Calculated properties

When Pd3Ta on amorphous HfO2 is calculated with r2SCAN (remark: a learned potential made the glass; this method failed a lab check: effective work function on HfO₂), the gate electrode EWF is 4.43 eV.

When the Ca/a-SiO2 interface is calculated with r2SCAN (remark: a learned potential made the glass), the gate electrode EWF is 3.02 eV and the separated-electrode WF is 2.77 eV.

We ran r2SCAN on the Pd/a-ZrO2 interface (remark: a learned potential made the glass; this method failed a lab check: effective work function on HfO₂) and found that its gate electrode EWF is 4.96 eV.

We ran r2SCAN on the CoV/a-HfSiO4 interface (remark: a learned potential made the glass; this method failed a lab check: effective work function on HfO₂) and found that its gate electrode EWF is 4.16 eV.

We ran r2SCAN on the Re3Hf/a-Al2O3 interface (remark: a learned potential made the glass; this method failed a lab check: effective work function on HfO₂) and found that its gate electrode EWF is 3.95 eV.

When the HfSi/a-Al2O3 interface is calculated with r2SCAN (remark: a learned potential made the glass; this method failed a lab check: effective work function on HfO₂), the gate electrode EWF is 3.71 eV.

We ran r2SCAN on the HfSi3/a-Al2O3 interface (remark: a learned potential made the glass; this method failed a lab check: effective work function on HfO₂) and found that its gate electrode EWF is 4.02 eV.

When the Pt3Sb/a-Al2O3 interface is calculated with r2SCAN (remark: a learned potential made the glass; this method failed a lab check: effective work function on HfO₂), the gate electrode EWF is 4.97 eV.

We ran r2SCAN on Hf on amorphous HfSiO4 (remark: a learned potential made the glass; this method failed a lab check: effective work function on HfO₂) and found that its gate electrode EWF is 3.84 eV.

When the Pt3Au/a-Al2O3 interface is calculated with r2SCAN (remark: a learned potential made the glass; this method failed a lab check: effective work function on HfO₂), the gate electrode EWF is 5.06 eV.

When the CrIr/a-HfO2 interface is calculated with r2SCAN (remark: a learned potential made the glass; this method failed a lab check: effective work function on HfO₂), the gate electrode EWF is 4.38 eV.

When the AgTa/a-ZrO2 interface is calculated with r2SCAN (remark: a learned potential made the glass; this method failed a lab check: effective work function on HfO₂), the gate electrode EWF is 3.87 eV.